DFT (r2SCAN) predicts that Sr4Ca5Mg2 (space group P2/m, no. 10) has a bare plasma frequency ωpl of 1.58 eV, a √⟨v_F²⟩ of 2.49 ×10⁵ m/s, a λ × ρ0 of 54.4 ×10⁻¹⁶ Ω m², a minimum plasma frequency of 1.18 eV, an ωp,max of 1.89 eV and a resistivity scaling figure of merit ρλ for the best axis of 38.9 ×10⁻¹⁶ Ω m².
r²SCAN+rVV10 gives LaYC (space group C2/m, no. 12) a bare plasma frequency ωpl of 2.34 eV, a √⟨v_F²⟩ of 2.97 ×10⁵ m/s, a λ × ρ0 of 27.9 ×10⁻¹⁶ Ω m², a minimum plasma frequency of 1.32 eV, an ωp,max of 2.90 eV and a resistivity scaling figure of merit ρλ for the best axis of 18.9 ×10⁻¹⁶ Ω m².